At the HSE06 level, the H interstitial at SiO2/polar Al0.25Ga0.75N interfaces (1.5 Å deep in a-SiO2 beyond interface no. 1 (metal-polar Al0.25Ga0.75N(0001)), attached to 1 N at charge state +1, to 1 Al at charge state -1) (remark: one site in one model; a metastable level; the H stays a proton, with its electrons on the stack's own atoms; its depth differs with its charge; this method missed its lab check; includes rebonding) shows a defect transition level above the valence band of Al0.25Ga0.75N for charge 0 → +1, without lattice relaxation after the transition of 1.64 eV, an ionic relaxation energy in charge state +1 after a vertical transition from charge state 0 of 1.83 eV and a mass-weighted displacement ΔQ between charge states +1 and 0 of 15.6 amu^½ Å.